Relaxed structures from a DFT study of interstitial H near the interface of Si3N4 on GaN(1-100)

They can include metastable forms and reference structures, such as a clean host or a free molecule. Learned potentials proposed many of the starting structures, and made any amorphous part.

A periodic cell (Ga80H19N150Si50, net moment 1 μB), relaxed in r2SCAN:
299
Lattice="12.7344 0 0 0 10.3688 0 -0.7444 -0.0573 24.4299" pbc="T T T"
Ga 4.683 2.425 0.448
Ga 10.941 2.447 0.525
Ga 7.785 2.595 0.451
N 4.557 4.47 0.525
N 1.421 9.608 0.615
Ga 1.464 2.531 0.659
N 1.286 4.577 0.694
N 7.69 4.61 0.701
N 10.841 9.694 0.69
N 10.826 4.463 0.753
Ga 1.273 7.689 0.91
Ga 10.832 7.73 0.929
Ga 4.553 7.751 0.931
N 4.737 9.691 0.856
Ga 7.714 7.719 0.96
N 7.769 9.658 0.978
N 9.339 1.954 1.542
Ga 12.538 10.341 1.517
N 3.094 1.927 1.593
N 12.541 1.925 1.556
N 6.252 1.996 1.578
Ga 2.95 5.132 1.567
Ga 3.03 10.339 1.633
Ga 9.355 0.017 1.736
Ga 6.101 5.128 1.689
Ga 9.276 5.141 1.743
Ga 12.441 5.146 1.698
Ga 6.221 0.061 1.793
N 2.911 7.086 1.752
N 6.105 7.065 1.834
N 12.41 7.105 1.847
N 9.28 7.08 1.877
Ga 12.521 2.546 3.436
Ga 3.022 2.55 3.44
Ga 9.338 2.562 3.443
N 2.969 4.494 3.414
N 12.52 9.728 3.419
Ga 6.179 2.576 3.455
N 6.123 4.515 3.514
N 12.492 4.497 3.518
N 2.975 9.705 3.471
N 9.304 4.5 3.55
Ga 2.935 7.747 3.563
Ga 6.144 7.762 3.611
Ga 9.31 7.756 3.647
Ga 12.46 7.773 3.613
N 6.171 9.722 3.585
N 9.355 9.719 3.553
N 1.398 1.931 4.368
N 4.592 1.929 4.41
N 7.761 1.939 4.412
N 10.934 1.933 4.393
Ga 1.378 5.14 4.41
Ga 4.523 5.154 4.436
Ga 1.372 10.349 4.379
Ga 4.553 10.35 4.44
Ga 10.96 10.354 4.424
Ga 7.764 -0.008 4.472
Ga 10.909 5.146 4.464
Ga 7.713 5.157 4.464
N 1.333 7.122 4.473
N 4.54 7.133 4.484
N 7.714 7.107 4.529
N 10.896 7.101 4.534
H 2.945 5.96 5.34
Ga 1.381 2.548 6.237
N 1.372 9.708 6.228
Ga 4.577 2.56 6.263
Ga 7.75 2.571 6.27
Ga 10.932 2.558 6.259
N 1.354 4.49 6.27
N 4.574 4.502 6.286
N 7.725 4.517 6.293
N 10.906 4.506 6.298
Ga 10.904 7.742 6.345
Ga 1.357 7.752 6.306
Ga 4.544 7.763 6.321
Ga 7.721 7.752 6.343
N 4.545 9.715 6.271
N 7.753 9.706 6.284
N 10.95 9.7 6.262
Ga 6.151 -0.012 7.167
N -0.204 1.915 7.19
N 2.973 1.933 7.184
N 6.162 1.939 7.213
N 9.345 1.925 7.195
Ga 9.311 5.145 7.227
Ga 12.509 5.136 7.202
Ga 2.963 5.152 7.196
Ga 6.144 5.161 7.228
N 2.949 7.126 7.237
N 6.126 7.116 7.246
N 9.305 7.097 7.248
N 12.507 7.092 7.221
Ga -0.198 10.334 7.191
Ga 2.949 10.348 7.179
Ga 9.353 10.341 7.174
Ga -0.194 2.538 9.049
Ga 2.981 2.587 9.03
N -0.214 4.488 9.037
N 2.983 4.536 9.049
Ga -0.244 7.727 9.045
N -0.183 9.682 9.026
N 2.958 9.718 9.014
N 6.151 9.726 8.977
N 9.344 9.683 8.984
Ga 6.164 2.596 9.067
Ga 9.344 2.555 9.05
N 6.147 4.538 9.066
N 9.292 4.502 9.066
Ga 9.284 7.729 9.078
Ga 2.951 7.765 9.059
Ga 6.131 7.772 9.076
Ga 4.566 0.039 9.87
Ga 7.756 -0.015 9.874
N 10.889 7.049 9.938
N 1.349 7.095 9.947
Ga 10.934 10.291 9.91
N 1.417 1.913 9.989
N 7.761 1.948 9.999
N 10.947 1.877 9.969
N 4.554 1.997 10.007
Ga 1.377 5.135 9.96
Ga 10.908 5.097 9.951
Ga 4.574 5.179 10.014
Ga 7.71 5.159 10.046
N 4.534 7.13 9.984
N 7.693 7.109 10.038
Ga 1.394 10.328 9.994
N 7.758 9.688 11.64
N 4.614 9.784 11.641
N 10.947 9.588 11.69
Ga 1.458 2.528 11.833
Ga 10.974 2.46 11.825
N 10.9 4.402 11.754
N 1.406 4.473 11.784
Ga 10.831 7.647 11.76
Ga 1.293 7.739 11.751
Ga 4.488 7.826 11.783
Ga 7.799 2.601 11.861
Ga 4.565 2.678 11.87
N 4.608 4.624 11.881
N 7.659 4.553 11.907
Ga 7.65 7.765 11.896
N 1.43 9.696 11.854
Ga 6.225 0.055 12.543
N 6.173 1.976 12.649
N -0.304 6.964 12.631
Ga 9.359 10.15 12.622
N -0.096 1.854 12.749
Ga -0.236 4.965 12.707
N 2.854 7.108 12.703
Ga 3.137 -0.028 12.765
N 9.383 1.739 12.79
Ga 9.333 4.965 12.789
Ga 2.941 5.174 12.763
N 9.27 6.948 12.767
Ga -0.23 10.249 12.752
N 6.001 7.376 12.936
N 3.034 1.934 12.975
Ga 6.121 5.306 13.042
H 6.163 2.153 13.655
N 3.84 9.177 14.145
H 11.963 9.898 14.139
Si 2.669 7.991 14.227
N 8.964 9.209 14.211
N -0.313 4.046 14.347
Si -0.298 7.424 14.297
N 9.298 3.889 14.371
N 3.164 4.354 14.415
Si 9.279 7.552 14.444
Si 5.453 8.566 14.359
N 6.368 9.983 14.371
Si 9.58 2.199 14.51
Si -0.106 2.385 14.457
Si 2.912 2.667 14.645
N 1.056 8.457 14.611
N 6.021 5.005 14.99
N 10.883 7.521 14.964
N 11.166 1.783 15.127
Si 7.873 10.052 15.186
N 1.401 2.15 15.392
N 0.291 6.288 15.414
Si 4.476 4.428 15.521
N 8.426 6.333 15.494
H 11.17 0.864 15.556
N 8.578 1.241 15.627
N 2.876 7.153 15.686
N 4.274 2.656 15.8
Si -0.359 4.827 15.847
N 5.573 7.582 15.753
Si 9.18 4.692 15.855
Si 6.764 6.318 16.033
H 10.939 7.301 15.952
Si 1.274 7.446 16.09
H 7.326 3.525 16.447
N 10.778 4.857 16.512
N 7.684 9.056 16.548
Si 4.193 7.12 16.689
H 6.707 8.82 16.693
N 2.229 0.112 16.889
N 8.249 3.572 16.881
N 4.262 5.376 16.984
Si 1.618 1.759 17.136
H 1.59 4.869 17.108
N 0.647 4.509 17.23
Si 8.647 1.895 17.297
Si 4.425 2.242 17.465
N 0.793 8.022 17.565
H 9.905 9.774 17.571
Si 1.038 9.723 17.845
N 6.612 6.262 17.895
Si 8.532 9.474 17.947
N 12.044 9.953 17.934
N 4.786 0.6 18.022
N 2.85 2.522 18.136
Si 10.861 5.35 18.121
N 3.843 8.101 18.077
Si 3.43 9.846 18.096
N 5.623 3.293 18.231
Si 5.372 5.094 18.246
N 7.74 0.675 18.308
N 0.234 2.008 18.266
N 10.1 2.125 18.274
N 10.901 7.045 18.297
Si 12.08 8.217 18.465
Si 11.5 1.054 18.701
Si 0.371 3.709 18.722
H 2.324 6.205 18.862
Si 6.21 0.278 19.026
N 9.331 5.14 18.973
N 8.46 8.085 18.962
N 11.578 4.232 19.239
N 2.086 9.852 19.232
Si 6.859 7.513 19.274
Si 9.963 3.528 19.409
Si 9.536 6.848 19.387
Si 3.417 7.004 19.41
N 6.041 9.008 19.408
N 4.756 5.853 19.703
Si 5.8 2.776 19.901
Si 2.762 2.889 19.858
N 1.572 4.174 19.912
H 7.514 4.359 19.887
N -0.148 8.365 20.074
H 5.325 8.934 20.128
N 11.04 0.454 20.356
N 6.016 1.179 20.506
N 4.317 3.269 20.499
Si 1.482 8.933 20.514
N 6.964 3.845 20.581
N 2.823 7.84 20.812
N 9.454 2.837 20.93
N 2.116 1.817 21.003
H 12.07 3.363 20.957
N 9.978 6.893 21.006
N 6.882 7.22 20.999
Si 4.775 4.802 21.11
H 10.69 6.186 21.212
Si 11.869 9.505 21.164
H 7.029 6.263 21.284
H 2.774 1.147 21.378
Si 10.62 1.71 21.55
N -0.635 2.533 21.537
Si 1.744 4.984 21.462
N 0.691 9.785 21.802
Si 8.026 3.239 21.875
N 3.345 5.212 21.877
Si 0.954 2.323 22.148
Si 5.886 1.014 22.293
N 1.153 6.396 22.352
Si 9.781 7.83 22.386
Si 6.933 8.267 22.436
H 11.553 3.899 22.473
Si 2.615 7.456 22.502
N 10.979 9.06 22.534
N 8.51 9.036 22.637
N 1.206 3.922 22.659
N 5.577 4.849 22.684
N 5.736 9.588 22.663
N 7.118 2.107 22.903
N 8.443 4.609 22.855
N 11.443 4.846 22.857
N 2.682 9.186 23.109
N 10.14 1.325 23.192
N 4.428 1.259 23.301
Si 0.321 5.201 23.424
Si 4.069 5.293 23.429
Si 9.831 10.025 23.383
Si 1.207 10.081 23.381
Si 6.988 5.336 23.524
Si 4.181 9.925 23.53
N 1.01 1.39 23.56
Si 9.946 5.161 23.58
N 6.891 7.034 23.645
N 9.888 6.824 23.732
N 3.739 6.926 23.679
H 0.012 6.807 24.09
H 6.969 9.86 24.423

A periodic cell (Ga80H19N150Si50, charge -1), relaxed in r2SCAN:
299
Lattice="12.7344 0 0 0 10.3688 0 -0.7444 -0.0573 24.4299" pbc="T T T"
Ga 4.679 2.423 0.456
Ga 10.937 2.442 0.52
Ga 7.778 2.59 0.454
N 4.55 4.47 0.524
N 1.417 9.606 0.611
Ga 1.462 2.528 0.666
N 10.821 4.459 0.746
N 1.282 4.574 0.693
N 7.688 4.607 0.694
N 10.836 9.69 0.684
Ga 1.269 7.688 0.912
Ga 10.828 7.726 0.931
Ga 4.548 7.75 0.931
N 4.732 9.691 0.853
Ga 7.706 7.716 0.962
N 7.762 9.655 0.976
N 9.337 1.948 1.528
N 12.534 1.919 1.544
Ga 12.533 10.334 1.519
N 3.092 1.932 1.6
N 6.246 1.992 1.577
Ga 2.942 5.132 1.577
Ga 3.027 10.343 1.644
Ga 9.35 0.012 1.734
Ga 6.1 5.125 1.685
Ga 9.271 5.136 1.742
Ga 12.436 5.142 1.698
N 2.905 7.086 1.745
Ga 6.214 0.058 1.801
N 6.098 7.063 1.832
N 12.406 7.101 1.845
N 9.275 7.075 1.872
Ga 12.513 2.539 3.427
Ga 9.336 2.554 3.434
N 2.96 4.51 3.427
N 12.518 9.713 3.412
Ga 3.029 2.556 3.464
Ga 6.163 2.566 3.474
N 6.125 4.507 3.497
N 9.301 4.493 3.543
N 12.483 4.489 3.51
N 2.973 9.702 3.471
N 9.353 9.709 3.543
Ga 2.931 7.741 3.567
Ga 9.304 7.748 3.647
Ga 6.123 7.756 3.618
Ga 12.472 7.757 3.62
N 6.16 9.717 3.587
N 1.383 1.927 4.343
N 4.586 1.942 4.439
N 7.768 1.926 4.386
N 10.93 1.922 4.381
Ga 1.369 5.131 4.405
Ga 4.528 5.162 4.409
Ga 1.369 10.345 4.379
Ga 10.957 10.343 4.421
Ga 4.548 -0.001 4.459
Ga 7.706 5.144 4.463
Ga 10.904 5.138 4.463
N 1.347 7.089 4.471
N 4.516 7.116 4.474
N 7.705 7.094 4.518
N 10.896 7.093 4.528
Ga 7.761 10.35 4.47
Ga 1.365 2.541 6.219
N 1.376 4.501 6.25
N 4.545 4.563 6.222
N 1.353 9.673 6.211
Ga 7.764 2.547 6.252
Ga 10.93 2.551 6.255
N 7.717 4.502 6.288
N 10.906 4.5 6.291
Ga 1.353 7.726 6.298
Ga 4.534 7.737 6.311
Ga 7.72 7.731 6.338
Ga 10.901 7.733 6.344
N 4.539 9.684 6.265
N 7.767 9.673 6.27
N 10.947 9.69 6.255
Ga 4.568 2.593 6.385
N 2.894 1.86 7.132
N -0.216 1.913 7.177
N 6.231 1.864 7.155
N 9.356 1.917 7.186
Ga -0.216 5.126 7.194
Ga 2.969 5.147 7.208
Ga 9.304 5.132 7.225
Ga 6.121 5.151 7.225
N 2.94 7.104 7.216
N 6.124 7.109 7.238
N 9.305 7.085 7.246
N 12.502 7.082 7.218
Ga -0.199 10.331 7.18
Ga 2.932 10.315 7.165
Ga 6.157 10.319 7.153
Ga 9.35 10.334 7.168
H 4.563 3.2 8.112
Ga -0.174 2.532 9.042
Ga 9.322 2.549 9.043
Ga 3.091 2.614 8.969
Ga 6.048 2.619 9
N -0.219 4.485 9.029
Ga -0.247 7.733 9.039
Ga 2.945 7.743 9.044
N -0.184 9.688 9.018
N 2.958 9.693 9.007
N 6.144 9.707 8.973
N 9.337 9.687 8.98
N 9.296 4.499 9.062
N 2.942 4.58 9.074
N 6.178 4.58 9.083
Ga 9.281 7.734 9.074
Ga 6.13 7.758 9.073
Ga 4.562 0.012 9.884
Ga 7.736 0.003 9.86
Ga 10.908 5.094 9.94
N 10.887 7.05 9.934
N 1.335 7.103 9.949
Ga 10.931 10.299 9.898
Ga 1.408 -0.024 9.976
N 1.446 1.924 9.965
N 10.945 1.881 9.958
N 7.726 1.96 9.972
Ga 1.357 5.143 9.969
Ga 4.572 5.17 10.006
Ga 7.721 5.167 10.047
N 4.53 7.124 9.983
N 7.701 7.119 10.042
N 4.547 1.932 10.114
N 7.752 9.696 11.634
N 10.898 4.406 11.75
Ga 1.293 7.747 11.745
N 10.944 9.591 11.681
N 4.615 9.753 11.658
Ga 1.466 2.524 11.805
Ga 10.973 2.462 11.81
Ga 7.782 2.599 11.826
N 1.397 4.472 11.792
Ga 10.83 7.649 11.752
Ga 4.487 7.808 11.779
N 1.432 9.701 11.848
Ga 4.568 2.66 11.903
N 4.605 4.616 11.888
N 7.66 4.553 11.909
Ga 7.647 7.772 11.889
Ga 6.22 0.058 12.543
N -0.307 6.969 12.633
Ga 9.354 10.156 12.606
N -0.094 1.858 12.74
N 6.187 1.977 12.681
Ga -0.24 4.965 12.705
N 2.848 7.105 12.707
Ga -0.23 10.256 12.733
N 9.38 1.743 12.779
Ga 9.33 4.963 12.782
Ga 2.938 5.167 12.759
N 9.27 6.949 12.766
Ga 3.137 10.335 12.764
N 6.002 7.368 12.941
N 3.024 1.926 12.995
Ga 6.12 5.297 13.033
H 6.211 2.15 13.687
H 11.973 9.892 14.123
Si 2.667 7.988 14.227
N 3.836 9.175 14.161
N 8.969 9.214 14.203
N -0.318 4.045 14.349
Si -0.302 7.428 14.297
Si -0.11 2.384 14.447
N 9.3 3.889 14.37
N 3.155 4.353 14.42
Si 9.278 7.555 14.437
Si 5.45 8.559 14.353
N 6.368 9.973 14.372
Si 9.578 2.198 14.495
Si 2.902 2.664 14.646
N 1.054 8.456 14.619
N 6.017 4.999 14.993
N 10.879 7.524 14.968
N 11.162 1.779 15.118
Si 7.875 10.05 15.178
N 1.391 2.152 15.398
N 0.281 6.29 15.418
H 11.165 0.852 15.527
Si 4.47 4.426 15.52
N 8.423 6.332 15.493
N 8.575 1.242 15.621
N 2.872 7.145 15.688
N 4.267 2.655 15.804
Si 9.177 4.691 15.85
Si -0.364 4.825 15.845
N 5.573 7.579 15.756
Si 6.76 6.31 16.026
H 10.933 7.293 15.953
Si 1.271 7.443 16.089
H 7.322 3.528 16.448
N 10.774 4.856 16.513
N 7.692 9.055 16.543
Si 4.19 7.118 16.687
H 6.718 8.798 16.677
N 2.226 0.112 16.89
N 8.246 3.572 16.881
N 4.259 5.374 16.986
Si 1.612 1.759 17.134
H 1.584 4.868 17.107
N 0.642 4.51 17.232
Si 8.645 1.895 17.287
Si 4.419 2.243 17.465
N 0.793 8.02 17.567
H 9.905 9.777 17.577
Si 1.037 9.721 17.843
N 6.609 6.26 17.898
Si 8.531 9.474 17.944
N 12.043 9.951 17.934
N 4.781 0.6 18.022
N 2.844 2.52 18.139
Si 10.859 5.348 18.12
N 3.84 8.101 18.077
Si 3.427 9.845 18.095
N 5.619 3.291 18.232
Si 5.368 5.093 18.247
N 7.738 0.675 18.303
N 0.231 2.007 18.269
N 10.097 2.123 18.271
N 10.9 7.043 18.299
Si 12.08 8.216 18.463
Si 11.496 1.052 18.698
Si 0.367 3.709 18.722
H 2.318 6.206 18.859
Si 6.208 0.278 19.022
N 9.329 5.139 18.973
N 8.459 8.085 18.96
N 11.574 4.23 19.24
N 2.084 9.852 19.233
Si 6.858 7.511 19.27
Si 9.959 3.525 19.406
Si 9.534 6.847 19.386
Si 3.412 7.002 19.409
N 6.041 9.008 19.404
N 4.748 5.848 19.704
Si 5.797 2.774 19.899
Si 2.757 2.888 19.859
N 1.567 4.174 19.912
H 7.51 4.357 19.884
N -0.151 8.364 20.074
H 5.326 8.934 20.124
N 11.036 0.451 20.352
N 6.013 1.177 20.503
N 4.314 3.265 20.499
Si 1.479 8.934 20.515
N 6.961 3.841 20.577
N 2.819 7.838 20.811
N 9.45 2.834 20.927
N 2.114 1.818 21.008
H 12.066 3.361 20.957
N 9.974 6.89 21.005
N 6.877 7.219 20.996
Si 4.768 4.799 21.111
H 10.682 6.18 21.213
Si 11.866 9.503 21.162
H 7.013 6.261 21.282
H 2.782 1.165 21.395
Si 10.616 1.706 21.546
N -0.638 2.528 21.534
Si 1.738 4.984 21.463
N 0.686 9.785 21.802
Si 8.023 3.236 21.873
N 3.339 5.204 21.879
Si 0.949 2.324 22.151
Si 5.881 1.013 22.292
N 1.15 6.397 22.353
Si 9.777 7.827 22.385
Si 6.929 8.265 22.436
H 11.549 3.901 22.472
Si 2.612 7.459 22.503
N 10.974 9.057 22.53
N 8.506 9.034 22.632
N 1.195 3.924 22.657
N 5.572 4.85 22.681
N 5.732 9.586 22.661
N 8.44 4.609 22.848
N 7.114 2.105 22.899
N 11.438 4.849 22.851
N 2.679 9.188 23.103
N 10.135 1.32 23.184
N 4.423 1.259 23.296
Si 0.315 5.203 23.427
Si 4.064 5.292 23.431
Si 9.827 10.021 23.381
Si 1.204 10.081 23.382
Si 6.984 5.334 23.521
Si 4.178 9.925 23.531
N 1.01 1.391 23.561
Si 9.942 5.159 23.578
N 6.888 7.032 23.643
N 9.885 6.822 23.73
N 3.739 6.927 23.674
H 0.001 6.797 24.093
H 6.958 9.859 24.422

A periodic cell (Ga80H19N150Si50, charge -1), relaxed in r2SCAN:
299
Lattice="12.7344 0 0 0 10.3688 0 -0.7444 -0.0573 24.4299" pbc="T T T"
Ga 7.788 2.585 0.446
Ga 4.673 2.417 0.469
Ga 10.941 2.438 0.522
N 4.56 4.467 0.516
N 1.42 9.609 0.613
Ga 1.477 2.523 0.686
N 10.826 4.455 0.747
N 1.285 4.573 0.687
N 7.691 4.602 0.695
N 10.839 9.684 0.684
Ga 1.271 7.691 0.911
Ga 10.833 7.721 0.934
Ga 4.552 7.752 0.928
N 4.737 9.693 0.853
Ga 7.71 7.708 0.965
N 7.771 9.646 0.974
N 9.341 1.945 1.534
N 12.531 1.914 1.537
Ga 12.536 10.33 1.521
N 3.098 1.943 1.631
N 6.267 1.982 1.558
Ga 2.95 5.139 1.559
Ga 9.355 0.007 1.737
Ga 6.098 5.114 1.69
Ga 9.276 5.129 1.743
Ga 12.446 5.132 1.701
N 2.91 7.093 1.732
Ga 3.033 10.357 1.659
Ga 6.224 0.047 1.798
N 6.101 7.051 1.83
N 12.411 7.09 1.843
N 9.279 7.069 1.876
Ga 12.503 2.521 3.424
Ga 6.199 2.551 3.441
Ga 9.34 2.551 3.446
N 2.97 4.55 3.393
N 12.508 9.689 3.408
N 6.127 4.496 3.51
N 9.306 4.491 3.547
N 12.491 4.48 3.515
N 2.978 9.673 3.47
N 9.356 9.704 3.55
Ga 3.02 2.58 3.563
Ga 2.937 7.718 3.562
Ga 6.133 7.73 3.618
Ga 9.31 7.744 3.649
Ga 12.473 7.743 3.618
N 6.186 9.679 3.576
N 1.327 1.857 4.314
N 4.668 1.855 4.358
N 7.776 1.926 4.407
N 10.923 1.92 4.388
Ga 1.382 5.13 4.411
Ga 4.524 5.142 4.438
Ga 1.364 10.313 4.37
Ga 4.567 10.313 4.433
Ga 10.963 10.343 4.42
Ga 7.713 5.143 4.466
Ga 10.913 5.133 4.465
N 1.349 7.092 4.476
N 4.525 7.099 4.49
N 7.715 7.093 4.531
N 10.898 7.088 4.536
Ga 7.764 10.349 4.469
H 2.983 3.204 5.316
Ga 1.506 2.59 6.167
Ga 4.468 2.597 6.195
N 1.377 9.68 6.226
Ga 10.957 2.55 6.257
Ga 7.733 2.562 6.267
N 7.732 4.511 6.295
N 10.906 4.501 6.299
N 1.342 4.56 6.282
N 4.596 4.569 6.3
Ga 1.361 7.727 6.303
Ga 4.545 7.738 6.318
Ga 10.907 7.748 6.344
Ga 7.723 7.757 6.342
N 4.546 9.686 6.268
N 7.752 9.71 6.286
N 10.956 9.704 6.262
Ga -0.176 -0.015 7.174
Ga 6.134 0.006 7.154
N -0.16 1.933 7.163
N 9.348 1.927 7.189
N 6.126 1.955 7.187
Ga 2.967 5.149 7.195
Ga 9.315 5.141 7.22
Ga 12.504 5.146 7.205
Ga 6.157 5.171 7.232
N 2.951 7.106 7.227
N 9.308 7.097 7.246
N 12.499 7.101 7.226
Ga 2.952 10.317 7.19
Ga 9.356 10.346 7.167
N 2.98 1.863 7.277
N 6.14 7.125 7.252
Ga -0.178 2.533 9.02
Ga 6.154 2.591 9.04
Ga 9.348 2.555 9.039
N -0.214 4.486 9.041
Ga -0.241 7.734 9.04
Ga 2.954 7.743 9.048
N -0.178 9.689 9.021
N 2.961 9.686 9.032
N 6.151 9.734 8.973
N 9.346 9.683 8.981
Ga 2.986 2.567 9.054
N 2.986 4.524 9.056
N 6.154 4.535 9.07
N 9.295 4.504 9.066
Ga 9.287 7.73 9.073
Ga 6.134 7.779 9.071
Ga 4.566 0.035 9.869
Ga 7.756 -0.011 9.864
Ga 10.913 5.096 9.947
N 1.348 7.086 9.947
N 10.892 7.05 9.939
Ga 10.94 10.296 9.899
N 1.412 1.906 10.009
N 10.954 1.88 9.96
N 4.566 1.991 10.03
N 7.761 1.95 9.99
Ga 1.379 5.126 9.955
Ga 4.579 5.169 10.009
Ga 7.712 5.158 10.041
N 4.541 7.121 9.984
N 7.696 7.111 10.039
Ga 1.399 10.323 9.991
N 7.759 9.69 11.636
N 4.619 9.78 11.645
Ga 1.298 7.735 11.744
N 10.95 9.591 11.685
Ga 1.457 2.526 11.836
Ga 10.979 2.459 11.812
Ga 7.8 2.601 11.846
N 10.902 4.402 11.755
N 1.407 4.471 11.788
Ga 10.834 7.649 11.755
Ga 4.491 7.822 11.775
Ga 4.574 2.675 11.875
N 4.612 4.622 11.887
N 7.662 4.553 11.907
Ga 7.652 7.766 11.888
N 1.432 9.692 11.859
Ga 6.228 0.055 12.54
N -0.302 6.965 12.633
Ga 9.361 10.151 12.613
N 6.183 1.976 12.657
Ga -0.234 4.965 12.704
N 2.857 7.107 12.705
Ga -0.229 10.248 12.747
N 9.386 1.74 12.785
N -0.097 1.852 12.755
Ga 9.335 4.964 12.784
Ga 2.945 5.171 12.761
N 9.273 6.948 12.767
Ga 3.139 10.337 12.762
N 6.004 7.375 12.936
N 3.037 1.931 12.982
Ga 6.124 5.303 13.037
H 6.183 2.153 13.663
H 11.965 9.893 14.136
Si 2.672 7.99 14.226
N 3.842 9.177 14.15
N 8.971 9.211 14.208
N -0.31 4.046 14.349
Si -0.296 7.426 14.298
N 9.301 3.889 14.37
N 3.164 4.354 14.417
Si 9.283 7.553 14.441
Si 5.455 8.562 14.354
N 6.372 9.979 14.37
Si 9.583 2.199 14.503
Si -0.106 2.385 14.457
Si 2.913 2.665 14.644
N 1.058 8.457 14.616
N 6.023 5.003 14.991
N 10.885 7.521 14.966
N 11.166 1.784 15.13
Si 7.878 10.051 15.182
N 1.402 2.15 15.395
N 0.291 6.29 15.417
Si 4.477 4.428 15.52
N 8.428 6.333 15.494
H 11.169 0.862 15.551
N 8.58 1.241 15.624
N 2.879 7.15 15.686
N 4.275 2.656 15.801
Si -0.356 4.827 15.846
N 5.577 7.581 15.753
Si 9.183 4.691 15.853
Si 6.766 6.314 16.03
H 10.94 7.297 15.953
Si 1.277 7.446 16.09
H 7.329 3.526 16.45
N 10.781 4.857 16.512
N 7.691 9.055 16.545
Si 4.195 7.12 16.688
H 6.715 8.811 16.686
N 2.232 0.11 16.89
N 8.253 3.571 16.882
N 4.264 5.375 16.984
Si 1.62 1.758 17.136
H 1.591 4.868 17.108
N 0.649 4.508 17.231
Si 8.652 1.894 17.294
Si 4.427 2.242 17.465
N 0.799 8.02 17.567
H 9.909 9.774 17.571
Si 1.043 9.722 17.846
N 6.614 6.26 17.894
Si 8.536 9.473 17.946
N 12.049 9.951 17.934
N 4.789 0.599 18.018
N 2.852 2.519 18.138
Si 10.865 5.348 18.12
N 3.845 8.101 18.077
Si 3.434 9.845 18.096
N 5.626 3.292 18.227
Si 5.373 5.093 18.247
N 7.745 0.674 18.305
N 0.238 2.006 18.268
N 10.105 2.123 18.272
N 10.907 7.043 18.299
Si 12.087 8.215 18.467
Si 11.503 1.05 18.703
Si 0.375 3.708 18.723
H 2.326 6.207 18.859
Si 6.213 0.278 19.023
N 9.336 5.138 18.971
N 8.465 8.082 18.959
N 11.581 4.231 19.238
N 2.091 9.854 19.233
Si 6.863 7.511 19.273
Si 9.969 3.526 19.409
Si 9.54 6.845 19.388
Si 3.418 7.004 19.412
N 6.045 9.008 19.402
N 4.756 5.85 19.702
Si 5.806 2.774 19.897
Si 2.764 2.888 19.861
N 1.576 4.175 19.909
H 7.522 4.354 19.881
N -0.141 8.366 20.076
H 5.341 8.934 20.134
N 11.041 0.448 20.352
N 6.017 1.176 20.5
N 4.323 3.267 20.493
Si 1.488 8.939 20.52
N 6.974 3.838 20.572
N 2.827 7.841 20.812
N 9.46 2.834 20.928
N 2.128 1.82 21.014
H 12.075 3.362 20.968
N 9.981 6.888 21.006
N 6.883 7.218 20.996
Si 4.773 4.799 21.11
H 10.686 6.175 21.216
Si 11.872 9.501 21.166
H 6.998 6.258 21.284
H 2.81 1.191 21.419
Si 10.623 1.703 21.548
N -0.628 2.52 21.531
Si 1.743 4.986 21.463
N 0.691 9.789 21.806
Si 8.03 3.234 21.872
N 3.345 5.201 21.877
Si 0.958 2.323 22.158
Si 5.885 1.011 22.293
N 1.157 6.399 22.352
Si 9.781 7.824 22.387
Si 6.934 8.264 22.439
H 11.551 3.9 22.475
Si 2.618 7.461 22.506
N 10.979 9.053 22.531
N 8.511 9.03 22.63
N 1.197 3.926 22.653
N 5.581 4.85 22.675
N 5.737 9.585 22.66
N 8.445 4.606 22.849
N 11.44 4.85 22.846
N 7.121 2.103 22.894
N 2.683 9.187 23.105
N 10.138 1.316 23.182
N 4.426 1.258 23.293
Si 0.318 5.203 23.427
Si 4.074 5.291 23.428
Si 9.831 10.018 23.383
Si 1.21 10.084 23.389
Si 6.99 5.331 23.523
Si 4.182 9.926 23.532
N 1.025 1.394 23.568
Si 9.947 5.156 23.581
N 6.893 7.029 23.644
N 9.887 6.819 23.732
N 3.75 6.927 23.67
H 0.003 6.797 24.092
H 6.972 9.852 24.421
